First-principles data

| formula | space group | system | method | remark | surface energy per unit area [J/m²] |
|---|---|---|---|---|---|
| ZrTa2C3 | C2/c | (010)-oriented surface, 14.3 Å slab | DFT (PBEsol) | - | 3.40 |
| BaPd2Al5 | Immm | (010) surface, 14.6 Å film | DFT (PBEsol) | - | 1.27 |
| PtSbSe | P213 | (001) surface, 6.3 Å film | r2SCAN meta-GGA | doubtful: it includes the strain energy of another functional's geometry | 0.53 |
| CdZnS2 | I-42d | (110)-oriented surface, 4.0 Å slab | vdW-DF-cx | doubtful: it includes the strain energy of another functional's geometry | 0.58 |
| TaNb2C2 | R-3m | (11-20)-oriented surface, 6.3 Å slab | PET-OMat-S (machine-learned potential) | - | 2.97 |
| WIr2Al | P4/mmm | (110)-oriented surface, 10.0 Å slab | DFT (PBEsol) | - | 3.17 |
| B11 TiAg | - | (101)-oriented surface, 5.4 Å slab | DFT-LDA | - | 2.13 |
| Hf2TaNbGe2 | Immm | (001)-oriented surface, 7.3 Å slab | N12 | doubtful: it includes the strain energy of another functional's geometry | 1.98 |
| InAl3P2Sb2 | P3m1 | (11-20)-oriented surface, 6.3 Å slab | SCAN+rVV10 | doubtful: it includes the strain energy of another functional's geometry | 0.74 |
| LaGa3Al | I4mm | (100)-oriented surface, 6.7 Å slab | DFT (PBEsol) | - | 0.81 |
| W2Al | P-3m1 | (11-20) surface, 11.1 Å film | r2SCAN meta-GGA | - | 2.66 |
| Mg2RhNiSb2 | Ibam | (010)-oriented surface, 12.4 Å slab | HSE06 hybrid DFT | doubtful: it includes the strain energy of another functional's geometry | 0.66 |
| Nb2CuAl3 | P63/mmc | (10-10) surface, 4.4 Å film | r2SCAN+rVV10 | - | 2.41 |
| AgCuF6 | R-3 | (11-20)-oriented surface, 5.2 Å slab | SevenNet-0 (machine-learned potential) | - | 0.30 |
| Fe4Pt5Ni | P4/mmm | (101) surface, 10.6 Å film | HISS | doubtful: it includes the strain energy of another functional's geometry | 1.80 |
| Cu2AlBS4 | I-4 | (100)-oriented surface, 7.6 Å slab | DFT (PBEsol) | - | 1.22 |
| Li2CaAg2P2 | R-3m | (10-11)-oriented surface, 3.6 Å slab | r2SCAN+D4+SOC | - | 1.20 |
| MoRuAl4 | Cmmm | (100)-oriented surface, 4.5 Å slab | DFT (PBEsol) | - | 1.82 |
| PtPdNi2 | R-3m | (11-20) surface, 8.0 Å film | EAM (force field) | - | 2.16 |
| Si2CGe | C2 | (100)-oriented surface, 12.0 Å slab | MACE-MPA-0 (machine-learned potential) | - | 0.93 |
| LaCu2P2 | I4/mmm | (100) surface, 3.9 Å film | r2SCAN+SOC | - | 1.02 |
| Ba2Sc2Sb2P | I4/mmm | (100)-oriented surface, 7.4 Å slab | r2SCAN+SOC | doubtful: it includes the strain energy of another functional's geometry | 0.72 |
| CaAu3Sn3 | P21/m | (010)-oriented surface, 7.0 Å slab | PET-MAD-S 1.6 (machine-learned potential) | - | 0.60 |
| TaNb3C2 | Pmn21 | (100) surface, 6.1 Å film | DFT (PBEsol) | - | 3.52 |
| Ba2Ag | P-3m1 | (10-10)-oriented surface, 4.1 Å slab | DFT (PBEsol) | - | 0.50 |
| BaPb3 | R-3m | (0001)-oriented surface, 5.7 Å slab | rev-vdW-DF2 | doubtful: it includes the strain energy of another functional's geometry | 0.46 |
| Ta3Au2 | I4/mmm | (001)-oriented surface, 15.2 Å slab | r2SCAN meta-GGA | - | 1.79 |
| MgZr6Bi2 | P-62m | (10-10)-oriented surface, 6.7 Å slab | SevenNet-0 (machine-learned potential) | - | 1.02 |
| HfZr2Co3 | P-3m1 | (10-10)-oriented surface, 11.5 Å slab | DFT (PBEsol) | - | 2.02 |
| Cu2CdSiS4 | I-42m | (100)-oriented surface, 5.4 Å slab | PET-MAD-S 1.6 (machine-learned potential) | - | 0.83 |
| PbFCl-type BaFI | - | (100)-oriented surface, 11.5 Å slab | PBEsol+D3 | - | 0.54 |
| tetragonal BaO2 | I4/mmm | (100) surface, 20.8 Å film | PET-OMat-S (machine-learned potential) | - | 0.83 |